Calculated properties

DFT-HSE06 run on LiO [Pnma], (001) surface, 12.3 Å film finished: ionization potential = 4.97 eV
rVV10 run on CoI3 [R-3], sheet, 2 layers finished: ionization potential = 5.56 eV
DFT-PBEsol run on Cu2SnCl6, sheet finished: ionization potential = 5.97 eV
DFT-HSE06 run on CdHgSe3Zn (010) [Cm, No. 8], film thickness 8.4 Å finished: ionization potential = 6.12 eV
DFT-r2SCAN run on scheelite-type yttrium vanadate (101), film thickness 9.1 Å finished: ionization potential = 6.33 eV
r2SCAN+D3(BJ) run on AlMo4S8 (001) [I-4m2, No. 119], film thickness 9.7 Å finished: ionization potential = 5.27 eV
TASK run on CdHg2STe2 (010) [Cmc2_1, No. 36], film thickness 7.7 Å finished: ionization potential = 5.38 eV
DFT-HSE06 run on BiInSe3 (100) [Pnma, No. 62], film thickness 9.8 Å finished: ionization potential = 6.50 eV
PBEsol+D3(BJ) run on CsRbHCl [R3m], (11-20) surface, 6.8 Å film finished: ionization potential = 3.29 eV
PBE0@PBE run on HfS2 (hafnium(IV) sulfide), Se dopant on a S site (Se_S) in a sheet, substitution level 1/24 finished: ionization potential = 7.26 eV
HLE16 run on Hg2MgSSe2 (010) [Cmc2_1, No. 36], film thickness 3.6 Å finished: ionization potential = 7.04 eV
DFT-r2SCAN run on BrKO3 (11-20) [R3m, No. 160], film thickness 5.9 Å finished: ionization potential = 6.94 eV
DFT (LDA) run on Ca2I6Pb [P-31m, No. 162], sheet, 3-layer slab finished: ionization potential = 6.60 eV
r2SCAN+D3(BJ)-ATM run on ScSH [P-6m2], (11-20) surface, 5.2 Å film finished: ionization potential = 4.92 eV
HISS run on BaCa2P2 (10-11) [P-3m1, No. 164], film thickness 3.6 Å finished: ionization potential = 3.64 eV
SCAN+rVV10 run on AsFrNa2S4 (100) [I-42m, No. 121], film thickness 3.6 Å finished: ionization potential = 5.54 eV
DFT-HSE06 run on Ba2CI2N2 (010) [C2/m, No. 12], film thickness 11.9 Å (remark: doubtful: the cells may differ in a second way, such as a distortion that only some of them made, so their differences needn't come from the stated change) finished: ionization potential = 5.63 eV
SCAN run on IrRbTe2 (11-20) [R-3m, No. 166], film thickness 10.3 Å finished: ionization potential = 3.39 eV
DFT-PBEsol run on Cd3S2Te [Fdd2], (010) surface, 12.8 Å film finished: ionization potential = 5.67 eV
DFT-PBEsol run on AlCuSeTe (010) [Cc, No. 9], film thickness 12.2 Å finished: ionization potential = 5.22 eV
HSEsol run on MgCu2Se2 [R-3m], (11-20) surface, 11.7 Å film finished: ionization potential = 5.56 eV
HSEsol run on MgMoO6Te, vanadium dopant on a Mo site in a sheet, substitution level 1/4 (remark: doubtful) finished: ionization potential = 8.30 eV
DFT-r2SCAN run on I4MgV, sheet finished: ionization potential = 5.38 eV
DFT-r2SCAN run on Co2V2O7 (cobalt(II) pyrovanadate) [C2/m, No. 12], (010) face, film thickness 12.7 Å finished: ionization potential = 5.80 eV
DFT-HSE06 run on Ba2SiSnZn2 (11-20) [P-6m2, No. 187], film thickness 4.5 Å finished: ionization potential = 3.13 eV
r2SCAN+D3(BJ) run on Ba2ThAg2Se5 [C2/m], (100) surface, 12.7 Å film finished: ionization potential = 4.58 eV
DFT-PBEsol run on Co2TeO3Cl2, sheet finished: ionization potential = 6.02 eV
DFT-HSE06 run on BeCN2 (100) [I-4m2, No. 119], film thickness 5.9 Å finished: ionization potential = 6.85 eV
DFT-PBEsol run on SrZnAsF, (100) film, about 8 Å thick, with Sb for the outermost As finished: ionization potential = 3.27 eV
DFT-HSE06 run on Cs2Pb2STe2 (010) [C2/m, No. 12], film thickness 5.2 Å finished: ionization potential = 3.78 eV
DFT-r2SCAN run on CdGe2O6Sn (010) [C2/c, No. 15], film thickness 10.0 Å finished: ionization potential = 5.52 eV
DFT-PBEsol run on AsClSr2 (11-20) [R-3m, No. 166], film thickness 6.7 Å finished: ionization potential = 3.37 eV